Simulation summary

crystal & system & theory & remark & initial-state Ga 1s binding-energy shift (relative to its element's mean in the defect-free film) [eV] & initial-state Ga 1s binding-energy shift (relative to the same atom without the defect) [eV] \\
\hline
amorphous Ga-Zn-O with Ga:Zn = 1:5 & Ga atom (bonded to 4 O; 2.80 Å from the defect) at interstitial H (charge +1; as a hydroxyl; nearest metals Zn at 2.4 Å, Zn at 2.5 Å, Zn at 2.6 Å, Zn at 2.6 Å and Ga at 2.8 Å) & r2SCAN & not checked against measurements; a learned potential made the glass; without the cell's charged background, about 0.2 eV higher per unit of positive charge; with the core hole its sign may differ & 0.09 & 0.25 \\
amorphous In-Ga oxide (In:Ga = 1:5) & Ga atom (bonded to 4 O; to 5 O without the defect; 3.81 Å from the defect) at an O vacancy holding one H (charge +1; as H on metal; the missing O was bonded to 3 Ga; nearest metals Ga at 2.0 Å, Ga at 2.1 Å, Ga at 2.2 Å, In at 3.5 Å and In at 3.7 Å) & r2SCAN & not checked against measurements; a learned potential made the glass; without the cell's charged background, about 0.2 eV higher per unit of positive charge; with the core hole its sign may differ & 0.35 & 0.18 \\
amorphous In-Ga oxide (In:Ga = 1:1) & Ga atom (bonded to 4 O; 2.98 Å from the defect) at interstitial H (charge -1; as H on metal; nearest metals Ga at 1.5 Å, Ga at 2.6 Å, Ga at 2.9 Å, In at 2.9 Å and Ga at 3.0 Å) & r2SCAN & not checked against measurements; a learned potential made the glass; usually not the lowest form at this charge; includes a lasting rearrangement of the glass; without the cell's charged background, about 0.2 eV higher per unit of positive charge; with the core hole its sign may differ & -0.35 & -0.29 \\
amorphous indium gallium zinc oxide with an atomic ratio of In:Ga:Zn = 2:3:1 & Ga atom (bonded to 4 O; 3.57 Å from the defect) at interstitial H (charge -1; as a hydroxyl; nearest metals Ga at 2.1 Å, Ga at 2.3 Å, In at 2.4 Å, Zn at 2.7 Å and Zn at 3.2 Å) & r2SCAN & not checked against measurements; a learned potential made the glass; the structure isn't a minimum in HSE06; metals trap two of the electrons, and in HSE06 such forms are almost never as stable as charge +1; without the cell's charged background, about 0.2 eV higher per unit of positive charge; with the core hole its sign may differ & 0.04 & -0.05 \\